the reaction HfNF2* → HfNF* + F* on Hf/N-terminated HfN(100) by rev-vdW-DF2 -> d(Hf–F) at the transition state for the bond being cleaved 3.66 Å, absolute value of the transition-state imaginary frequency, frozen slab 98 cm⁻¹, Q_ads^TS (Bader, net) -1.65 e, ΔE_ZPE‡ for the forward reaction -0.02 eV